{"compound": "CGaZr2 (11-20) surface", "space_group": "R3m", "system": "8.2 Å film", "method": "HISS", "workfunction [eV]": 2.71}